According to PBE+D3(BJ), trigonal Ga4SSeTe2 in P3m1 (remark: without LO-TO splitting) has a highest zone-center phonon of 295 cm-1. At the PET-MAD-S 1.6 (machine-learned potential) level, rhombohedral HgPbTe2 in R-3m (remark: without LO-TO splitting) shows a highest zone-center phonon of 106 cm-1. At the MACE-MPA-0 (machine-learned potential) level, orthorhombic CaHf2O6Pb in Pmm2 (remark: without LO-TO splitting) shows a highest zone-center phonon of 755 cm-1. At the PW91 level, rhombohedral AlCu in R-3m (+1.2% [0001] uniaxial strain) (remark: without LO-TO splitting) shows a highest zone-center phonon of 309 cm-1. At the EAM (force field) level, rhombohedral Al2CoCu in R3m (remark: doubtful: it relaxed to a cell whose proportions differ from the given one's by over 8%; without LO-TO splitting) shows a highest zone-center phonon of 306 cm-1. According to DFT (PBEsol), MgCu2 in Fd-3m (at 5 GPa) (remark: without LO-TO splitting) has a highest zone-center phonon of 344 cm-1. According to PET-OMat-S (machine-learned potential), Ta6AlSiC4 in P-6m2 (remark: without LO-TO splitting) has a highest zone-center phonon of 642 cm-1. According to PET-OMat-S (machine-learned potential), trigonal Ge4Si3Zr in P3m1 (remark: without LO-TO splitting) has a highest zone-center phonon of 455 cm-1. According to SevenNet-l3i5 (machine-learned potential), hexagonal Al3N8Ta3 in P-6 (remark: without LO-TO splitting) has a highest zone-center phonon of 882 cm-1. According to DFT (PBEsol), a 2D form of O2Sn (remark: without LO-TO splitting) has a highest zone-center phonon of 539 cm-1. According to PET-OMAD-S (machine-learned potential), B11 ZrAg in P4/nmm (-0.5% biaxial strain in the (100) plane) (remark: without LO-TO splitting) has a highest zone-center phonon of 213 cm-1. Experiment gives SeSr (Fm-3m) a zone-centre TO phonon of 141 cm⁻¹. At the DFT (PBE) level, rock-salt SeSr (remark: without LO-TO splitting) shows a highest zone-center phonon of 130 cm-1.